Simulation summary

When a gold-on-titanium substitution in CdI2-type TiTe2 (1 in every 9 substituted) is calculated with vdW-DF-cx, the density of states within about 0.4 eV of the Fermi level is 0.548 states/eV per atom. When Ta substituting for Zr (11-fold site) in Hf2Zr7 (space group P-62m) (1 in 21) is calculated with GGA-PBEsol, the density of states within about 0.4 eV of the Fermi level is 1.172 states/eV per atom. When a magnesium-on-silicon substitution in hexagonal BaSi2 (space group P6/mmm, hexagonal) (1 in every 24 substituted) is calculated with HSE06 (remark: doubtful: the cells may differ in a second way, such as a distortion that only some of them made, so their differences needn't come from the stated change), the density of states within about 0.4 eV of the Fermi level is 0.361 states/eV per atom. We ran r2SCAN+SOC on a neutral C interstitial in Pd2AuAgSn4 (space group P-3m1) (32-atom cell) and found that its density of states within about 0.4 eV of the Fermi level is 0.366 states/eV per atom. We ran GGA-PBEsol on an antimony-on-molybdenum substitution in trigonal TiV2MoN4 (space group P3m1, trigonal) (1 in every 4 substituted) and found that its density of states within about 0.4 eV of the Fermi level is 0.433 states/eV per atom. We ran SOGGA on an iron-on-nickel substitution (site 1 of 3) in rhombohedral Mg2CeNi9 (space group R-3m, rhombohedral) (1 in every 36 substituted) and found that its density of states within about 0.4 eV of the Fermi level is 1.159 states/eV per atom, its spin polarisation near the Fermi level is -15.09 % and its largest spin moment on one atom is 2.382 μB. We ran HSE06 on a neutral native strontium interstitial in hexagonal SrRh4Ga6 (space group P-6m2, hexagonal) (cell size N_atoms = 33) and found that its density of states within about 0.4 eV of the Fermi level is 0.315 states/eV per atom. We ran r²SCAN on a hafnium-on-titanium substitution (3-fold site) in hexagonal Ti4AlC3 (space group P63/mmc, hexagonal) (12.5% Hf doping) and found that its density of states within about 0.4 eV of the Fermi level is 0.257 states/eV per atom. We ran HISS+SOC on a silicon-on-germanium substitution in trigonal Y3NiAl3Ge2 (space group P31m, trigonal) (1 in every 6 substituted) and found that its density of states within about 0.4 eV of the Fermi level is 0.356 states/eV per atom. We ran HSEsol on an arsenic-on-silicon substitution in orthorhombic Ir2Si (space group Pnma, orthorhombic) (1 in every 8 substituted) and found that its density of states within about 0.4 eV of the Fermi level is 0.352 states/eV per atom. When neutral indium on the scandium site in trigonal Sc3FeIn3Ge2 (space group P31m, trigonal) (cell size N_atoms = 27) is calculated with r²SCAN, the density of states within about 0.4 eV of the Fermi level is 0.360 states/eV per atom. When a molybdenum-on-tungsten substitution in monoclinic CrWN2 (space group Cm, monoclinic) (1 in every 8 substituted) is calculated with GGA-PBEsol, the density of states within about 0.4 eV of the Fermi level is 0.463 states/eV per atom, the net spin moment of the cell is 0.052 μB and the largest spin moment on one atom is 2.073 μB.